formula	space group	theory	result	experiment
(11-2)-oriented BaTlNaO3 surface	C2/c, no. 15	DFT (r2SCAN)	surface energy γ 0.64 J m⁻²	-
CdI2-type nickel dioxide	-	r2SCAN+U+rVV10	net spin moment 0.00 μB per atom	-
Na2MgTe2	Ibam	DFT (r2SCAN)	calculated E_gap 2.78 eV	-
Cu2GeTeS2	Cmc21	DFT (r2SCAN)	net spin moment 0.00 μB per atom	-
(001)-oriented PtTi2N surface	Cmcm, no. 63	DFT (r2SCAN)	surface energy γ 1.80 J m⁻²	-
CuNaTe	P63/mmc, no. 194	DFT (r2SCAN)	ρ 4.96 g/cm^3; signed distance to the hull of all other phases (positive above) 18 meV per atom; cohesive energy 3.01 eV per atom	-
Rh8Ag7NaS16	Cm, no. 8	r2SCANh	net spin moment 0.00 μB per atom	-
CaGeI4	C2/m, no. 12	HSE06+D3	calculated smallest valence-to-conduction band separation at the same k-point 3.09 eV; calculated Eg (with SOC) 2.83 eV; ρ 4.77 g/cm^3; signed distance to the hull of all other phases (positive above) 7 meV per atom	-
AlGaN2	P3m1, no. 156	DFT (r2SCAN)	enthalpy of formation -1.13 eV per atom	-
(013)-oriented SnCuZr surface	Pnma, no. 62	r2SCAN+rVV10	surface energy γ 1.75 J m⁻²	-
ZnCa2AsN	P21/m, no. 11	r2SCAN+rVV10	G 43 GPa; Young's modulus (Y) 106 GPa	-
14H-silicon carbide	-	DFT (r2SCAN)	r2SCAN electronic dielectric constant 6.60	SiC (α): electronic permittivity 6.7 (from n squared)